DFT results

crystal & symmetry & theory & remark & result \\
\hline
Pd-Pt-In compound Pd2Pt6In & #44 & SevenNet-0 (machine-learned potential) & - & G_VRH 41.93 GPa; Hill Young's modulus E_H 118.0 GPa; maximum zone-centre vibrational frequency of the computational cell 144.6 cm^-1; excess enthalpy over a mechanical mixture of I4/mmm Pt8In and I4/mmm Pd8In -21.85 meV per atom; ν_VRH 0.407; longitudinal wave velocity of the polycrystalline aggregate 3.945 km s⁻¹ \\
Mg-La-Al compound MgLa3Al2 & #164 & PET-OMat-S (machine-learned potential) & - & G_VRH 25.63 GPa; Hill Young's modulus E_H 63.79 GPa; elastic constant C11 87.19 GPa; elastic constant C12 24.84 GPa; elastic constant C13 13.50 GPa; elastic constant C33 96.54 GPa \\
Hf-Zr-Ag compound HfZrAg & #129 & MACE-MPA-0 (machine-learned potential) & doubtful: it relaxed to a cell whose proportions differ from the given one's by over 8% & G_VRH 32.47 GPa; Hill Young's modulus E_H 88.12 GPa; elastic constant C11 149.5 GPa; elastic constant C12 69.33 GPa; elastic constant C13 97.31 GPa; elastic constant C33 105.0 GPa \\
Zr3Hf2TiGeSi2 & #38 & PET-MAD-S 1.6 (machine-learned potential) & - & G_VRH 65.80 GPa; Hill Young's modulus E_H 166.8 GPa; maximum zone-centre vibrational frequency of the computational cell 320.3 cm^-1; excess enthalpy over a mechanical mixture of P-62m Zr3Ti3GeSi2 and P-62m Zr3Hf3GeSi2 2.449 meV per atom; ν_VRH 0.267; longitudinal wave velocity of the polycrystalline aggregate 5.147 km s⁻¹ \\
scandium tantalum niobium carbide Sc3Ta2NbC6 & #12 & SevenNet-l3i5 (machine-learned potential) & - & G_VRH 154.5 GPa; Hill Young's modulus E_H 373.6 GPa; ν_VRH 0.209; longitudinal wave velocity of the polycrystalline aggregate 7.382 km s⁻¹; polycrystalline transverse sound velocity 4.478 km s⁻¹; θ_D from elastic constants 645.6 K \\
Pt-Au compound Pt8Au & #71 & EAM (force field) & - & G_VRH 52.61 GPa; Hill Young's modulus E_H 148.0 GPa; ν_VRH 0.407; longitudinal wave velocity of the polycrystalline aggregate 3.971 km s⁻¹; polycrystalline transverse sound velocity 1.574 km s⁻¹; θ_D from elastic constants 214.0 K \\
ordered Zr0.5Ti0.5Ta6W & #202 & EAM (force field) & - & G_VRH 54.55 GPa; Hill Young's modulus E_H 147.1 GPa; maximum zone-centre vibrational frequency of the computational cell 208.7 cm^-1; excess enthalpy over a mechanical mixture of Pm-3 TiTa6W and Pm-3 ZrTa6W -3.385 meV per atom; ν_VRH 0.348; longitudinal wave velocity of the polycrystalline aggregate 3.961 km s⁻¹ \\
ordered InP0.2As0.8 & #44 & DFT (PBEsol) & - & G_VRH 27.92 GPa; Hill Young's modulus E_H 72.33 GPa; ν_VRH 0.295; empirically estimated Vickers hardness 4.216 GPa; longitudinal wave velocity of the polycrystalline aggregate 4.192 km s⁻¹; polycrystalline transverse sound velocity 2.260 km s⁻¹ \\
Hf2TaZr3GaBi2 & #38 & MACE-MPA-0 (machine-learned potential) & - & G_VRH 50.91 GPa; Hill Young's modulus E_H 131.8 GPa; maximum zone-centre vibrational frequency of the computational cell 229.7 cm^-1; excess enthalpy over a mechanical mixture of P-62m Hf3Zr3GaBi2 and P-62m Ta3Zr3GaBi2 5.275 meV per atom; ν_VRH 0.294; longitudinal wave velocity of the polycrystalline aggregate 3.982 km s⁻¹ \\
beryllium zinc telluride BeZnTe2 & #26 & DFT (r2SCAN) & - & G_VRH 32.56 GPa; Hill Young's modulus E_H 81.52 GPa; ν_VRH 0.252; longitudinal wave velocity of the polycrystalline aggregate 4.263 km s⁻¹; polycrystalline transverse sound velocity 2.455 km s⁻¹; θ_D from elastic constants 276.4 K \\
rubidium silver arsenide Rb3Ag3As2 & #166 & DFT (r2SCAN) & - & G_VRH 9.94 GPa; Hill Young's modulus E_H 26.16 GPa; elastic constant C11 38.32 GPa; elastic constant C12 12.46 GPa; elastic constant C13 17.34 GPa; elastic constant C33 44.24 GPa \\
vanadium gold copper carbide V4AuCuC2 & #187 & PET-OMAD-S (machine-learned potential) & - & G_VRH 79.13 GPa; Hill Young's modulus E_H 208.3 GPa; elastic constant C11 301.9 GPa; elastic constant C12 141.0 GPa; elastic constant C13 127.0 GPa; elastic constant C33 306.2 GPa \\